{"compound": "otherwise H-covered Si(110)", "system": "band of the Si-H stretch of SiH bonded to three Si (3 modes per cell) beside the reacting site before the step SiHCl3(g) → SiCl3* + H* (at two bonded surface atoms (bare Si and bare Si)), 1.3 nm² cell", "method": "PBEsol", "d_avg of the bonds involved in the stretching mode [Å]": 1.510}
{"compound": "amorphous In-Ga-Zn oxide (In:Ga:Zn = 3:1:1)", "system": "O atom (bonded to 4 In; 3.23 Å from the defect) at an O vacancy with one H 2.9 Å away (charge -1; as H on metal; the missing O was bonded to 2 In, 1 Ga and 1 Zn; the metals nearest to the vacant site are In at 1.4 Å, Ga at 1.7 Å, In at 2.5 Å, Zn at 2.5 Å and In at 3.6 Å)", "method": "HSE06 on r2SCAN geometries", "remark": "such values missed their lab check; a learned potential made the glass; metals trap two of the electrons, and in HSE06 such forms are almost never as stable as charge +1", "electric quadrupole coupling constant C_Q of the O-17 nucleus [MHz]": 5.30}
{"compound": "R3m InGaZnO4 with Zr substituted for 4% of the Zn atoms (4.9×10²⁰ cm⁻³)", "system": "non-SOC calculation, crystal with distinct Ga and Zn layers, ordered array of charge-neutral dopants, undoped lattice constants from r2SCAN", "method": "TASK on r2SCAN geometries", "remark": "not checked against measurements", "impurity scattering potential for electrons (rms matrix element times cell volume) at q = 0.50 Å⁻¹ and 0.80 eV from the conduction band edge [eV Å³]": 65}
{"compound": "m-hafnium(IV) oxide", "system": "Tc atom occupying a Hf lattice site, charge 0, spin 3/2, about C1 symmetry, nucleus: Tc with 6 O at 1.93 to 2.16 Å, part of the defect and with the most spin", "method": "r2SCAN on HSE06 geometries", "remark": "transition-metal guests' couplings missed their lab check; the orbital term is left out, and may be large", "A_iso(⁹⁹Tc) [MHz]": -338, "⁹⁹Tc dipolar hyperfine constant b (A∥ = a + 2b) [MHz]": 7.24}
{"compound": "an intermediate of the gas-phase ligand exchange RuCl2(CO)3 + Al(CH3)3 → Ru(CH3)Cl(CO)3 + Al(CH3)2Cl", "system": "singlet, with both the old and the new bonds", "method": "r2SCAN-D4//ωB97X-D3(BJ)", "remark": "not checked against measurements", "enthalpy change from the free reactants at 298 K [kJ mol⁻¹]": -153.9}
{"compound": "C dangling bond with three Si neighbors and an added Br atom near the polar 4H-SiC/SiO2 interface", "system": "depth 0.9 Å in the 4H-SiC, SiO2 on C-face (000-1), interface 2", "method": "TASK", "remark": "one site in one model; shallow levels aren't counted; a lower structure may be missing; its depth differs with its charge", "stable charge state q for all Fermi levels in the 4H-SiC gap [e]": 0.00}
{"compound": "P replacing one Si atom near the interface of the HfO2/Si(001) stack after H addition", "system": "3.1 Å beneath the top (001) surface of Si in contact with HfO2, interface 1", "method": "r²SCAN", "remark": "one site in one model; shallow levels aren't counted; its depth differs with its charge", "charge state stable for all Fermi levels in the Si band gap [e]": 2}
{"compound": "indium zinc oxide (amorphous, 5 In per 1 Zn)", "system": "In atom (with a share of the trapped electrons; neighbours O at 2.10, 2.13, 2.17 and 2.22 Å; nearest metal Zn at 2.98 Å; 1.97 Å from the defect) at an O vacancy (charge 0; the missing O was bonded to 3 In and 1 Zn; nearest metals In at 2.0 Å, In at 2.2 Å, In at 2.5 Å, Zn at 3.3 Å and In at 3.5 Å)", "method": "HSE06 ΔSCF on r2SCAN geometries", "remark": "not checked against measurements; a learned potential made the glass; it may ionize in a larger cell", "In 3d XPS binding energy shift vs. the mean over In atoms in the defect-free film [eV]": -0.81}
{"compound": "clean (100) surface of MgO", "system": "C atom (bonded to 2 C and F, and to Mg of the surface) of intact adsorbed hexafluorobutadiene, surface concentration Γ = 0.71 nm⁻²", "method": "r2SCAN+rVV10", "remark": "at best metastable, as a reacted form is lower", "minimum C–C bond length [Å]": 1.43, "maximum C–C bond length [Å]": 1.46, "length of the C–F bond [Å]": 1.52, "adsorbate–substrate bond distance d(C–Mg) [Å]": 2.45, "vertical offset Δz from the highest non-H atom of the pre-adsorption surface [Å]": 2.3}
{"compound": "V_O near the a-HfO2/a-Al2O3 interface", "system": "mixed Al/Hf coordination (1 Al, 2 Hf), 0.9 Å inside a-HfO2 from interface 1", "method": "HSE06", "remark": "one site in one model; the defect moves or rebonds away from this site", "total spin moment in charge state +2 [μ_B]": 0.00, "nearest Hf–Hf spacing across the vacancy for q = +2 [Å]": 3.56}
{"compound": "the aqueous cleavage of the Si-Ge bond of SiH(OH)2-GeH3 (a cluster model of SiGe) by OH⁻ with N(CH3)4⁺", "system": "3 further explicit waters, etchant at 1 mol/L, its parts already together, associative path", "method": "LC-ωPBE-D3(BJ)/SMD//B3LYP-D4", "remark": "this method missed its lab check; the change with temperature is unreliable; ωB97M-V's barriers for Ge and SiGe are far above those from measured etch rates", "log10(k_Eyring/s⁻¹) per bond at 80 °C with 1 mol/L pre-associated etchant": 6.1}
{"compound": "(111) surface of CaF2", "system": "reaction Ca* + F* + HNMe2(g) → Ca(NMe2)* + HF(g) at a top Ca atom (originally bonded to 7 F), periodic surface cell, 1.52 nm² in area", "method": "HSE06-D3(BJ)//r2SCAN+rVV10", "remark": "not checked against measurements", "reaction energy of the ligand's uptake [eV]": 2.07}